{"compound": "ZrNb3C4", "space_group": "Pmmm", "method": "r2SCAN", "E_f [eV per atom]": -0.79}
{"compound": "Ti2VSi6", "space_group": "C222, no. 21", "method": "PET-OMat-S (machine-learned potential)", "average volume per atom [Å^3/atom]": 13.7}
{"compound": "BeZnB", "space_group": "F-43m, no. 216", "method": "SevenNet-l3i5 (machine-learned potential)", "speed of sound (longitudinal, polycrystalline) [km s⁻¹]": 6.773, "transverse wave speed cT in a polycrystalline solid [km s⁻¹]": 3.405, "Debye characteristic temperature from elastic data [K]": 518.3}
{"compound": "NaLi2LaSb2", "space_group": "P-3m1, no. 164", "method": "TASK", "calculated band gap [eV]": 1.15}
{"compound": "cristobalite-type PNO", "space_group": "I2_12_12_1, no. 24", "system": "+1.6% uniaxial strain along [100]", "method": "r2SCAN", "lattice parameter a [angstrom]": 4.517, "cell length b [angstrom]": 4.799, "c-axis lattice parameter [angstrom]": 6.979, "volumetric mass density [g/cm^3]": 2.678, "⟨dNN⟩ [angstrom]": 1.574, "shortest P–X distance (X in the first shell) [angstrom]": 1.563}
{"compound": "Li2Zn2AsP", "space_group": "Cm, no. 8", "method": "vdW-DF2", "E_mix (ref. LiZnAs and LiZnP, both P63mc) [meV atom⁻¹]": 5.172}
{"compound": "Hg2SeTe", "space_group": "Pmn2_1, no. 31", "method": "r2SCAN", "lowest optical phonon frequency at Γ (imaginary shown as negative) [cm-1]": 12.66, "mean phonon thermal conductivity κph at a temperature of 300 K [W m⁻¹ K⁻¹]": 0.519, "orientation-averaged phonon thermal conductivity at 300 K for isotopically pure material [W m⁻¹ K⁻¹]": 0.519}
{"compound": "Ag8In", "space_group": "I4/mmm, no. 139", "method": "PET-OMat-S (machine-learned potential)", "average volume per atom [Å^3/atom]": 18.3}
{"compound": "Sr2Sc3InO8", "space_group": "Cm", "system": "+0.75% biaxial strain in the (100) plane", "method": "HSE06", "lattice parameter a [angstrom]": 10.43, "cell length b [angstrom]": 3.223, "c-axis lattice parameter [angstrom]": 10.71, "volumetric mass density [g/cm^3]": 5.099, "⟨dNN⟩ [angstrom]": 2.157, "shortest O–X distance (X in the first shell) [angstrom]": 2.037}
{"compound": "ZrTiTe4", "space_group": "P2/m", "method": "rVV10", "lowest optical phonon frequency at Γ (imaginary shown as negative) [cm-1]": 64.91}
{"compound": "NaCuGaBO4", "space_group": "I-4, no. 82", "method": "r2SCAN", "average volume per atom [Å^3/atom]": 10.0}
{"compound": "Sc3Ru2Rh", "space_group": "P-3m1, no. 164", "method": "PBEsol", "calculated band gap [eV]": 0.00}
{"compound": "PbGe9", "space_group": "I-4m2, no. 119", "method": "r2SCAN", "remark": "without LO-TO splitting", "maximum zone-center phonon frequency (no LO-TO splitting) [cm-1]": 279}
{"compound": "CrB-type NiB", "method": "r2SCAN", "remark": "without LO-TO splitting", "maximum zone-center phonon frequency (no LO-TO splitting) [cm-1]": 801}
{"compound": "Sr2Li2SiGe", "space_group": "P4mm, no. 99", "method": "r2SCAN", "volumetric mass density [g/cm^3]": 3.274, "⟨dNN⟩ [angstrom]": 2.860, "lattice parameter a [angstrom]": 4.591, "c-axis lattice parameter [angstrom]": 6.976, "mean distance between the lithium site and the 4 closest atoms [angstrom]": 2.688}
{"compound": "CsNaPH", "space_group": "P3m1, no. 156", "method": "PBEsol", "electron effective mass m* [m_e]": 0.30}
{"compound": "Au5InGe", "space_group": "P4/mmm, no. 123", "method": "r2SCAN", "E_f [eV per atom]": -0.02}
{"compound": "VGaF3", "space_group": "Pm-3m, no. 221", "method": "r2SCAN", "remark": "doubtful: the result may have an error that comes from the set-up or the analysis", "highest spin moment of any atom [μB]": 2.377}
{"compound": "Zr2CO", "space_group": "Pmma, no. 51", "system": "on the lattice of Zr2CN", "method": "r2SCAN", "density of states within about 0.2 eV of the Fermi energy [states/eV per atom]": 0.246}
{"compound": "Ti5VNiPd", "space_group": "Pmm2", "system": "+4.5% biaxial strain in the (100) plane, other dimensions held", "method": "PET-OMat-S (machine-learned potential)", "lowest optical phonon frequency at Γ (imaginary shown as negative) [cm-1]": 108.2}
{"compound": "Rb2AlGaSiGe", "space_group": "Cm, no. 8", "method": "PBEsol", "calculated band gap [eV]": 0.15}
{"compound": "Cs2La2ZnCdS6", "space_group": "Amm2", "method": "PBEsol", "average volume per atom [Å^3/atom]": 29.5}
{"compound": "BSe", "space_group": "R-3m, no. 166", "method": "r²SCAN+D3(BJ)", "lowest optical phonon frequency at Γ (imaginary shown as negative) [cm-1]": 132.8, "mean phonon thermal conductivity κph at a temperature of 300 K [W m⁻¹ K⁻¹]": 76.31, "basal-plane (⊥ c) lattice thermal conductivity at T = 300 K [W m⁻¹ K⁻¹]": 112.5, "orientation-averaged phonon thermal conductivity at 300 K for isotopically pure material [W m⁻¹ K⁻¹]": 160.6}
{"compound": "In4Ga2As3PSb2", "space_group": "P1", "method": "r2SCAN", "P–neighbour distance averaged over the 4 closest atoms [angstrom]": 2.528}